First-principles data

According to r2SCAN, B2 MgAg (space group Pm-3m) has an imaginary part of the dielectric constant due to interband transitions at 0.5 eV of 12, an imaginary part of the dielectric constant due to interband transitions at 0.75 eV of 19, an imaginary part of the dielectric constant due to interband transitions at 1 eV of 6.7, an imaginary part of the dielectric constant due to interband transitions at 1.25 eV of 6.5, an imaginary part of the dielectric constant due to interband transitions at 1.5 eV of 8.3 and an imaginary part of the dielectric constant due to interband transitions at 2 eV of 19. According to r2SCAN, LaNiAuSi2 (space group I-4m2) has an imaginary part of the dielectric constant due to interband transitions at 3 eV of 12 and an imaginary part of the dielectric constant due to interband transitions at 5 eV of 10. According to r2SCAN, tetragonal ScPdPt<sub>2</sub> (space group P4/mmm) has an imaginary part of the dielectric constant due to interband transitions at 0.5 eV of 19, an imaginary part of the dielectric constant due to interband transitions at 0.75 eV of 20, an imaginary part of the dielectric constant due to interband transitions at 1 eV of 22, an imaginary part of the dielectric constant due to interband transitions at 1.25 eV of 17, an imaginary part of the dielectric constant due to interband transitions at 1.5 eV of 17 and an imaginary part of the dielectric constant due to interband transitions at 2 eV of 33. According to r2SCAN, tetragonal Sc<sub>4</sub>Pd<sub>15</sub>Bi (space group P4/mmm) has an imaginary part of the dielectric constant due to interband transitions at 0.5 eV of 40, an imaginary part of the dielectric constant due to interband transitions at 0.75 eV of 36, an imaginary part of the dielectric constant due to interband transitions at 1 eV of 22, an imaginary part of the dielectric constant due to interband transitions at 1.25 eV of 20, an imaginary part of the dielectric constant due to interband transitions at 1.5 eV of 20 and an imaginary part of the dielectric constant due to interband transitions at 2 eV of 27. According to r2SCAN, tetragonal Mg<sub>3</sub>Rh<sub>5</sub>Si<sub>2</sub> (space group P4/mbm) has an imaginary part of the dielectric constant due to interband transitions at 3 eV of 8.7 and an imaginary part of the dielectric constant due to interband transitions at 5 eV of 6.2. According to r2SCAN, tetragonal YPd<sub>2</sub>In<sub>7</sub> (space group I4/mmm) has an imaginary part of the dielectric constant due to interband transitions at 3 eV of 13 and an imaginary part of the dielectric constant due to interband transitions at 5 eV of 5.5. According to r2SCAN, orthorhombic Ca<sub>2</sub>CuGa<sub>3</sub> (space group Pmm2) has an imaginary part of the dielectric constant due to interband transitions at 0.5 eV of 20, an imaginary part of the dielectric constant due to interband transitions at 0.75 eV of 25, an imaginary part of the dielectric constant due to interband transitions at 1 eV of 27, an imaginary part of the dielectric constant due to interband transitions at 1.25 eV of 11, an imaginary part of the dielectric constant due to interband transitions at 1.5 eV of 13 and an imaginary part of the dielectric constant due to interband transitions at 2 eV of 21. At the r2SCAN level, cubic V<sub>6</sub>FeSi (space group Pm-3) shows an imaginary part of the dielectric constant due to interband transitions at 3 eV of 19 and an imaginary part of the dielectric constant due to interband transitions at 5 eV of 11. At the r2SCAN level, tetragonal Mn<sub>6</sub>Sn<sub>2</sub>CN (space group P4/mmm) shows an imaginary part of the dielectric constant due to interband transitions at 3 eV of 13 and an imaginary part of the dielectric constant due to interband transitions at 5 eV of 8.3. According to r2SCAN, tetragonal Rb<sub>5</sub>Au<sub>2</sub>Te (space group I4/mcm) has an imaginary part of the dielectric constant due to interband transitions at 3 eV of 5.5 and an imaginary part of the dielectric constant due to interband transitions at 5 eV of 2.7. According to r2SCAN, orthorhombic Cu<sub>3</sub>Au<sub>5</sub> (space group Cmmm) has an imaginary part of the dielectric constant due to interband transitions at 3 eV of 7.8 and an imaginary part of the dielectric constant due to interband transitions at 5 eV of 4.9. According to r2SCAN, Sc2RhSi2 (space group C2/m) has an imaginary part of the dielectric constant due to interband transitions at 0.5 eV of 47, an imaginary part of the dielectric constant due to interband transitions at 0.75 eV of 33, an imaginary part of the dielectric constant due to interband transitions at 1 eV of 24, an imaginary part of the dielectric constant due to interband transitions at 1.25 eV of 23, an imaginary part of the dielectric constant due to interband transitions at 1.5 eV of 22 and an imaginary part of the dielectric constant due to interband transitions at 2 eV of 16. According to r2SCAN, Nb5Ga (space group Cmmm) has an imaginary part of the dielectric constant due to interband transitions at 0.5 eV of 115, an imaginary part of the dielectric constant due to interband transitions at 0.75 eV of 66, an imaginary part of the dielectric constant due to interband transitions at 1 eV of 48, an imaginary part of the dielectric constant due to interband transitions at 1.25 eV of 38, an imaginary part of the dielectric constant due to interband transitions at 1.5 eV of 36 and an imaginary part of the dielectric constant due to interband transitions at 2 eV of 27. At the r2SCAN level, BaCaCu10 (space group Pmmm) shows an imaginary part of the dielectric constant due to interband transitions at 0.5 eV of 115, an imaginary part of the dielectric constant due to interband transitions at 0.75 eV of 49, an imaginary part of the dielectric constant due to interband transitions at 1 eV of 30, an imaginary part of the dielectric constant due to interband transitions at 1.25 eV of 21, an imaginary part of the dielectric constant due to interband transitions at 1.5 eV of 14 and an imaginary part of the dielectric constant due to interband transitions at 2 eV of 9.5. According to r2SCAN, tetragonal MgRh<sub>4</sub>Zn<sub>2</sub>Si (space group P4/mmm) has an imaginary part of the dielectric constant due to interband transitions at 3 eV of 12 and an imaginary part of the dielectric constant due to interband transitions at 5 eV of 5.3. According to r2SCAN, trigonal Y<sub>3</sub>Cu<sub>2</sub>Ga (space group P-3m1) has an imaginary part of the dielectric constant due to interband transitions at 3 eV of 12 and an imaginary part of the dielectric constant due to interband transitions at 5 eV of 7.7.